Simulation summary

With rev-vdW-DF2, we obtain for NbOBrI2 in C2/m, monoclinic (-0.5% (010) biaxial strain) an atomic volume of 28.9 Å^3/atom.

Calculations on C10HgMn2O10 in P-1, triclinic with r2SCAN+rVV10 yield a harmonic mean of the directional hole effective masses of 3.761 m_e.